| Formula | Space group | System | Functional | Remark | Result |
|---|---|---|---|---|---|
| C6N6O3 | P2_1 | 2 GPa | GLLB-SC | doubtful | mh* (harmonic average over directions) 4.132 m_0 |
| KUF6 | R-3 | - | HSE06 | - | theoretical VBM–CBM gap 4.34 eV |
| SnCd5SeTe5 | Pm | - | r2SCAN | - | density 5.993 g/cm^3; mean nearest-neighbor separation 2.801 Å; lattice constant a 7.820 Å; lattice parameter b 4.392 Å; lattice constant c 11.65 Å; β (conventional cell) 104.6 degrees |
| BiAsTe | Pnma | - | PET-MAD-S 1.6 (machine-learned potential) | - | V/N 31.5 Å³ per atom |
| La2Pt8NiPd | P63/mmc | - | MACE-MPA-0 (machine-learned potential) | - | S-wave velocity of the polycrystalline material 2.070 km/s; elastic Debye temperature θD 260.7 K |
| Au2GaAsSe4 | I-4 | - | r2SCAN | - | strong-absorption onset (α = 10 μm⁻¹) 1.184 eV; spectral reflectance at 589 nm 40.83 %; refractive index at 589 nm 2.953; k at 589 nm 2.083; refractive index at 193 nm 2.024; k at 193 nm 1.811 |
| Si (elemental silicon) | I4/mmm | - | HSE12s | doubtful | avg. Fermi velocity vF 19.52 10⁵ m/s |
| Co6CuAg | Pmm2 | - | CHGNet 0.3.0 (machine-learned potential) | - | V/N 12.0 Å³ per atom |
| Si2CN4 | Aea2 | - | r2SCAN | - | theoretical VBM–CBM gap 4.93 eV |
| CoAsO4 | C2/m | - | PBEsol | doubtful: it includes the strain energy of another functional's geometry | E_form -1.14 eV/atom |
| CoTi2S4 | C2/m | - | BEEF-vdW | - | V/N 15.8 Å³ per atom |
| Pu4SeS3 | Pm-3m | - | LDA | - | total magnetic moment per atom 2.69 μB/atom |
| Fr3KBrCl3 | Amm2 | - | PET-MAD-S 1.6 (machine-learned potential) | - | V/N 43.3 Å³ per atom |
| Ni9AuSb2 | P4/mmm | - | r2SCAN | - | average DOS within approximately ±0.4 eV of the Fermi level 0.857 states/eV per atom; spin polarization near EF -29.95 %; maximum local spin moment 0.641 μB |
| ZrMn6GaSi5 | P-6m2 | - | SevenNet-l3i5 (machine-learned potential) | - | Voigt–Reuss–Hill shear modulus 98.07 GPa; modulus of elasticity (Hill average) 247.3 GPa; elastic stiffness coefficient c11 289.0 GPa; elastic stiffness coefficient c12 108.6 GPa; elastic stiffness coefficient c13 87.18 GPa; elastic stiffness coefficient c33 423.2 GPa |
| W2Au10Zn3Pd | Amm2 | -1% biaxial strain in the (001) plane | r2SCAN | - | V/N 16.4 Å³ per atom |
| PtNi2Ga | I-4m2 | - | LDA | - | average DOS within approximately ±0.2 eV of the Fermi level 1.260 states/eV per atom; avg. Fermi velocity vF 2.129 10⁵ m/s |
| Ca2BiI | R-3m | - | HSE06 | - | V/N 36.3 Å³ per atom |
| BaAl2ZrO6 | R32 | - | HSE06 | - | density 5.836 g/cm^3; mean nearest-neighbor separation 1.990 Å; lattice constant a 5.332 Å; lattice constant c 13.12 Å; mean Zr-site bond distance (CN = 3) 2.056 Å |
| YCr2AlO6 | R3 | R3 order with 62% unlike pairs | HSEsol | not the ground state; doubtful: it includes the strain energy of another functional's geometry | energy per atom referenced to the R3-ordered phase with 100% unlike pairs -2.419 meV/atom |
| AgO2F | C222_1 | - | HSE06+D3(BJ) | doubtful | theoretical Eg^dir 0.651 eV |
| Ca2ZnO3 | P-3m1 | - | v2-sregTM | - | mh* (harmonic average over directions) 0.913 m_0 |
| YPdAu4 | F-43m | - | LDA | - | average DOS within approximately ±0.2 eV of the Fermi level 0.514 states/eV per atom |
| Cr2NiAu | P4/mmm | - | PET-OMat-S (machine-learned potential) | - | V/N 12.8 Å³ per atom |